Task: estimate the DFT (r2SCAN) result for CsCr2F6 (Imma, no. 74).
Answer: lead of the best altermagnetic order over the best other -23.7 meV per magnetic atom

Q: What does DFT (r2SCAN) give for Fe2GeAs3 (P2_1, no. 4)?
A: The lead of the best altermagnetic order over the best other is -4.4 meV per magnetic atom.

Q: What does DFT (r2SCAN) give for SrPrMn2O5F (P2_1, no. 4)?
A: The lead of the best altermagnetic order over the best other is -68.9 meV per magnetic atom.

Q: What does DFT (r2SCAN) give for Sc2Tc2O7 (Fd-3m, no. 227)?
A: The lead of the best altermagnetic order over the best other is -5.4 meV per magnetic atom.

Q: What does DFT (r2SCAN) give for MnSe (P6_3mc, no. 186)?
A: The lead of the best altermagnetic order over the best other is -35.7 meV per magnetic atom.

Q: What does DFT (r2SCAN) give for InCrO3 (R3c, no. 161)?
A: The lead of the best altermagnetic order over the best other is -5.6 meV per magnetic atom.

Task: estimate the r²SCAN+U result for LuTiO3 perovskite.
Answer: lead of the best altermagnetic order over the best other -4.0 meV per magnetic atom

Q: What does DFT (r2SCAN) give for Mn4Ni3Cu8Al (P4/mmm, no. 123)?
A: The lead of the best altermagnetic order over the best other is -27.9 meV per magnetic atom.